Compound  Case  Theory  Remark  Core-level Y 3d binding-energy shift (relative to Y on Hf's site at charge -1) [eV]  Initial-state part of the Y 3d shift (relative to Y on Hf's site at charge -1) [eV]  Final-state (screening) part of the Y 3d shift (relative to Y on Hf's site at charge -1) [eV]
m-HfO<sub>2</sub>  F–Y complex (F<sub>i</sub>–Y<sub>Hf</sub>), charge -2, atom: Y with 7 O at 2.19 to 2.42 Å and 1 F at 2.43 Å, part of the defect  r2SCAN ΔSCF  such values missed their lab check, which had only other elements  0.13  0.15  -0.02